Crystal & Theory & Remark & Reaction enthalpy at 298 K [eV] \\
\hline
reaction CoCp2(g) + 10 HCOOH(g) → Co(s) + 20 CO(g) + 15 H2(g) & ωB97M-V with measured sublimation enthalpies & this method missed its lab check & 13.78 \\